Computed values

| Compound | Space group | Theory | Result |
|---|---|---|---|
| Zn₈NbHf₃ | P3m1 | DFT-r2SCAN | electric field gradient (EFG) Vzz at niobium nuclei 3.18 ×10²¹ V/m²; Nb-site field-gradient asymmetry parameter 0.00; magnitude of CQ(Nb) 24.6 MHz; max. NQR freq. (Nb) 4.10 MHz |
| SnLaTlCl₆ | P3̄1c | r2SCAN+rVV10 | electric field gradient (EFG) Vzz at thallium nuclei 3.18 ×10²¹ V/m²; Tl-site field-gradient asymmetry parameter 0.00; electric field gradient (EFG) Vzz at lanthanum nuclei 4.04 ×10²¹ V/m²; La-site field-gradient asymmetry parameter 0.00; magnitude of CQ(La) 20.1 MHz; max. NQR freq. (La) 4.31 MHz |
| IrCoRbCl₆ | C2 | r2SCAN+U+rVV10 | electric field gradient (EFG) Vzz at rubidium nuclei -4.64 ×10²¹ V/m²; Rb-site field-gradient asymmetry parameter 0.01; magnitude of CQ(Rb) 15.0 MHz; max. NQR freq. (Rb) 7.50 MHz; electric field gradient (EFG) Vzz at cobalt nuclei 8.69 ×10²¹ V/m²; Co-site field-gradient asymmetry parameter 0.06 |
| YbCaPBr | R3m | r2SCAN+rVV10 | electric field gradient (EFG) Vzz at bromine nuclei -2.02 ×10²¹ V/m²; Br-site field-gradient asymmetry parameter 0.00; magnitude of CQ(Br) 15.1 MHz; max. NQR freq. (Br) 7.53 MHz |